Computed values

Al₉Ga₂Zr₄Si (Pmmm, #47) by DFT (r2SCAN) => resistivity times mean free path along worst axis 45.5 ×10⁻¹⁶ Ω m²
Sb₂AsTe (R-3m, #166) by r²SCAN+rVV10 => resistivity times mean free path along worst axis 7.23 ×10⁻¹⁶ Ω m²
SnAu₄Pd₄ (I4/mmm, #139) by DFT (r2SCAN) => resistivity times mean free path along worst axis 15.5 ×10⁻¹⁶ Ω m²
GaPd₆Ge (P4/mmm, #123) by DFT (r2SCAN) => resistivity times mean free path along worst axis 13.6 ×10⁻¹⁶ Ω m²
GaMg₆Ca (Amm2, #38) by DFT (r2SCAN) => resistivity times mean free path along worst axis 19.4 ×10⁻¹⁶ Ω m²
Pt₂Ni (Pnma, #62) by DFT (r2SCAN) => resistivity times mean free path along worst axis 11.6 ×10⁻¹⁶ Ω m², spin polarisation of current 17 %
RhPt₂Ge (P4/mmm, #123) by DFT (r2SCAN) => resistivity times mean free path along worst axis 14.9 ×10⁻¹⁶ Ω m²
InZn₆Ca₂ (P-3m1, #164) by DFT (r2SCAN) => resistivity times mean free path along worst axis 16.6 ×10⁻¹⁶ Ω m²
Mg3TiPt4 (P4/mmm) by DFT (r2SCAN) => resistivity times mean free path along worst axis 15.0 ×10⁻¹⁶ Ω m², spin polarisation of current 1 %
Ir₂Rh₅Ni₂ (P-1, #2) by DFT (r2SCAN) => resistivity times mean free path along worst axis 8.32 ×10⁻¹⁶ Ω m², spin polarisation of current -31 %
AlMoHf₆ (I4/mmm, #139) by DFT (r2SCAN) => resistivity times mean free path along worst axis 25.8 ×10⁻¹⁶ Ω m²
GaAu₂Ba₂ (C2/m, #12) by DFT (r2SCAN) => resistivity times mean free path along worst axis 48.6 ×10⁻¹⁶ Ω m²